Simulation summary

Formula & Space group & Case & Theory & Remark & Result \\
\hline
clean Co(0001) & - & C atom (bonded to H and 2 C, and to Co of the surface; one of 2 alike) of intact adsorbed Mo(C6H6)2, θ = 1.19 nm⁻² & r2SCAN ΔSCF on r2SCAN+rVV10 geometries & its lab check passed, but had no case like this; partly dissociated, with a bond stretched by over 18% & C 1s core-level binding energy relative to EF (calibrated against one experimental peak) 283.72 eV \\
monoclinic HfO2 & P21/c & Ti on Hf's site next to interstitial N, net spin 0 μB at charge -1 and 1 μB at charge -2, in a metastable form at charge -2 & r2SCAN & one charge is never the lowest (negative U); such values missed their lab check & energy released on relaxing charge state -1 from the equilibrium geometry of charge state -2 to its own 0.97 eV; energy released on relaxing charge state -2 from the equilibrium geometry of charge state -1 to its own 0.89 eV \\
amorphous Ga-Zn mixed oxide with a molar Ga-to-Zn ratio of 2:1 & - & O atom (bonded to 3 Ga; to 2 Ga and 1 Zn without the defect; 1.69 Å from the defect) at an O vacancy (charge +2; the missing O was bonded to 2 Ga and 1 Zn; nearest metals Ga at 1.9 Å, Ga at 2.0 Å, Zn at 2.0 Å, Zn at 3.2 Å and Ga at 3.3 Å) & HSE06 on r2SCAN geometries & such values missed their lab check; a learned potential made the glass; includes a lasting rearrangement of the glass & ¹⁷O quadrupolar coupling constant C_Q 4.80 MHz \\
GaP & F-43m & Mg on Ga's site at the P core of the 30° Shockley partial, Burgers vector 1/6⟨112⟩, line along ⟨110⟩, glide plane (111), core structure: glide set, with its core atoms paired along the line, one defect per 15.4 Å of line & HSE06 on r2SCAN geometries & not checked against measurements & most stable charge state at the dislocation core with the Fermi level at mid-gap -1 e; most stable charge state in the bulk with the Fermi level at mid-gap -1 e \\
β-Si3N4 & P63/m, No. 176 & C_Si-Hf_Si complex, M_tot = 0 μ_B at q = -2, M_tot = 1 μ_B at q = -3 & DD-r2SCAN & it has rearranged away from the named sites & configuration coordinate displacement ΔQ for the -2/-3 transition 1.25 amu^½ Å; largest atomic displacement between the -2 and -3 charge states 0.14 angstrom \\
alpha-As2Te3 & C2/m & Ti on As's site, on the 4i site with 6 Te neighbours at a mean 2.87 Å & HSE06 & - & shortest Ti–Te separation, defect charge +1 2.64 angstrom; off-center distance of the Ti dopant, charge state +1 0.08 angstrom; shortest Ti–Te separation, defect charge 0 2.79 angstrom; off-center distance of the Ti dopant, charge state 0 0.14 angstrom \\
clean Cu(111) & - & surface Cu atom (bonded to H and 9 Cu; 0.1 Å above the adsorbate-free surface's top heavy atom; one of 3 alike) beside the adsorbed product of the step B2H6 → H* + B2H5* (B2H6 dissociates at its B-H bond), θ = 1.14 nm⁻² & PBEsol ΔSCF on r2SCAN+rVV10 geometries & its lab check passed, but had no case like this; the product may have lower forms & Cu 2p3/2 core-level binding energy relative to EF (calibrated against one experimental peak) 932.70 eV; Cu 2p3/2 core-level shift with respect to the substrate line -0.11 eV \\
aqueous-phase scission of the germanium–oxygen bond in Ge(OH)3-OGe(OH)3 (a molecular model for GeO2) by H3PO4 & - & 4 additional explicit water molecules, 1 M etchant, associative mechanism & ωB97M-V/SMD//B3LYP-D4 & this method missed its lab check & Eel(reactant complex) − Eel(separated reactants) -70.4 kJ mol⁻¹; electronic energy of the first transition state (Ge-O bond formation) relative to the separated reactants -50.3 kJ mol⁻¹; electronic energy of formation of the first intermediate (adduct) from the isolated reactants -61.8 kJ mol⁻¹; TS2 electronic energy (H transfer, vs. free reactants) -50.1 kJ mol⁻¹; electronic energy ΔE of intermediate 2 (adduct) referenced to the free reactants -56.4 kJ mol⁻¹; electronic energy ΔE of the third TS (rupture of the Ge–O bond) measured from the isolated reactants -51.4 kJ mol⁻¹ \\